Calculated properties

compound, space group, case, theory, remark, result, lab value
Ga3AlSb4, R3m, "Ti substituting for Ga (site 1 of 3), 1 in 12", GGA-PBE, -, net magnetic moment of the simulation cell (spin only) 0.923 μ_B; largest atomic spin magnetic moment 0.723 μ_B, -
AlNiNa2F7 weberite, -, "neutral nickel vacancy (VNi), 44-atom cell", GGA-PBEsol, doubtful, net magnetic moment of the simulation cell (spin only) 4 μ_B; largest atomic spin magnetic moment 1.312 μ_B, -
PtS, P42/mmc, "(101) surface, 12.2 Å film", GGA-PBE, -, E_surf 0.75 J m-2, -
CuSc2S3Se, "P-6m2, hexagonal", "substitutional arsenic on the selenium site (AsSe), 1 in 4", PBE+D3(BJ), -, a 3.755 angstrom; c-axis lattice parameter 11.80 angstrom; ⟨d⟩ from the doped site to its 6 NNs 2.776 angstrom; relative variation of the volume per atom -1.352 %, -
Si2CGe, P3m1, "neutral C vacancy, 36-atom cell, from the pure elements", LDA, doubtful: it includes the strain energy of another functional's geometry, energy of formation -2.41 eV, -
Sn5SeTe4(11-20) slab, "R-3m, rhombohedral", 4.4 Å film, r²SCAN, doubtful: it includes the strain energy of another functional's geometry, E_surf 0.18 J m-2, -
PdSe2(001) slab, "Pa-3, cubic", 6.3 Å film, GGA-PBEsol, -, E_surf 0.32 J m-2, -
Zr2TiPdSi4, Pm, -, PET-OMAD-S (machine-learned potential), -, K0 136 GPa, -
wurtzite GaAs, -, -, HSE03, -, computed E_gap 1.26 eV, "GaAs (phase not stated): band gap = 1.5 eV (onset of fitted square-root DOS curve after zero-loss subtraction, EELS)"
ZnBeCaGe2, "P4/nmm, tetragonal", -, GGA-PBE, -, density of electronic states g(E) within roughly 0.2 eV on either side of the Fermi level 0.176 states/eV per atom, -
SnSi5C6, "P3m1, trigonal", "neutral hydrogen at an interstitial site (H_{i}), 36-atom cell", GGA-PBE, -, maximum host-atom displacement 0.158 angstrom, -
TaTi(010) slab, "Cmmm, orthorhombic", 18.6 Å film, vdW-DF-cx, -, work function Φ 4.67 eV, -
MoNbSe4, "Pmma, orthorhombic", "2D form, 3 layers", PBE+D3(BJ), -, work function Φ 5.53 eV, -
Ga2NAs, P3m1, "(11-20) surface, 3.6 Å film", GGA-PBE, -, E_surf 0.02 J m-2, -
WMoN2, Pmm2, "neutral N vacancy (next to 2 Mo and 4 W), 32-atom cell, from the pure elements", MACE-MPA-0 (machine-learned potential), -, energy of formation 1.43 eV, -
B2 RuZr, "Pm-3m, cubic", -, GGA-PBE, -, density of electronic states g(E) within roughly 0.4 eV on either side of the Fermi level 0.358 states/eV per atom, -
SnInAg, "P3m1, trigonal", -, r²SCAN, -, density of electronic states g(E) within roughly 0.2 eV on either side of the Fermi level 0.360 states/eV per atom; mean Fermi velocity ⟨vF⟩ 10.68 10⁵ m/s, -
SnCuO2, "P4mm, tetragonal", "2D form, 1 layer", rev-vdW-DF2, doubtful, work function Φ 5.33 eV, -
InSb3Te6, -, sheet, GGA-PBE, doubtful, IP 4.74 eV, -
AlN, Fm-3m, -, MACE-MPA-0+D3(BJ) (machine-learned potential), -, highest zone-center phonon frequency of the computed cell 741.5 1/cm, -
GeCrTe3, -, "substitutional vanadium on the chromium site in a sheet, 16.7% V", HSE, -, IP 5.34 eV, -
AlGaCu2O4, "P-3m1, trigonal", "substitutional lead on the gallium site (PbGa), 1 in 4", PBE+D3(BJ), doubtful: it includes the strain energy of another functional's geometry, energy of substitution 4.88 eV, -
rock-salt PbTe(110) slab, -, 13.9 Å film, GGA-PBE, -, mean nearest-neighbour distance 3.100 angstrom; slab thickness d between the centres of the outermost atoms 11.97 angstrom; shortest nearest-neighbor distance 3.078 angstrom, -
L10 CuNi(110) slab, -, 3.5 Å film, GGA-PBEsol, -, mean nearest-neighbour distance 2.389 angstrom; slab thickness d between the centres of the outermost atoms 1.769 angstrom; shortest nearest-neighbor distance 2.346 angstrom, -